Computed values

InSbTe₃ (No. 160) by vdW-DF-cx → exfoliation energy (E_exf) 24.6 meV/Å²
Cu8Sn (I4/mmm) by r²SCAN+rVV10 → bulk modulus B0 152 GPa
cubic magnesium hexafluorozirconate, gap: HSE06, wavelength: 589, thickness: 500 by an independent-particle absorption spectrum (r²SCAN, shifted to HSE06's gap) → calculated blueshift of the optical absorption onset from the electronic band gap 0.03 eV, n at 589 nm 1.41, double refraction for 589 nm light 0.000
TiP-type zirconium monoarsenide, (101̄2) slab by r²SCAN → work function Φ 3.32 eV
Zr₁₅MoO₃₂ (No. 1) by r²SCAN → bulk modulus B0 228 GPa
Ca₂Au₅Zn₅ (No. 47), (001) slab by r²SCAN → γ_surf 0.92 J/m^2
BeCdSi₂As₄ (No. 82), (102) slab by r²SCAN → γ_surf 0.76 J/m^2
CsAg₃Se₂ (No. 12) by r²SCAN+rVV10 → mass density 6.65 g/cm^3, energy relative to competing phases -20 meV atom⁻¹, energy of cohesion 3.15 eV/atom
Mg₃ZrCu₈ (No. 156), (011̄3) slab by r²SCAN → γ_surf 1.52 J/m^2
Ta₅Nb₄ (No. 69) by r²SCAN → mass density 13.07 g/cm^3, energy relative to competing phases 3 meV atom⁻¹, energy of cohesion 7.28 eV/atom, D(EF) 1.26 per eV per atom
Hf₃Nb₂Al₃ (No. 193) by r²SCAN, from the Fermi surface → mean plasma energy ħω_p 2.55 eV
LaIr₅ (No. 191) by RPA on RPBE's orbitals, for r²SCAN's lowest face → γ_RPA 2.04 J/m^2
TaRh (P4/mmm), (112) surface by r²SCAN → work function Φ 3.91 eV
MnCo7 (Fm-3m) by r²SCAN → highest magnetic moment on any atom 3.31 μ_B, magnetisation μ0M 2.07 T, magnitude of the spin polarisation P at the Fermi energy 56 %, E(lowest non-FM order) − E(FM) 125 meV per magnetic atom
LiTbS₂ (No. 166) by r²SCAN → me* 0.45 m_0
ScNi3Si2 (C2/m) by r²SCAN → formation enthalpy -0.76 eV/atom